## zinc-blende aluminum arsenide, (110) surface
r2SCAN meta-GGA results
ionization energy: 5.61 eV
experiment: AlAs (F-43m): ionisation energy = 6 eV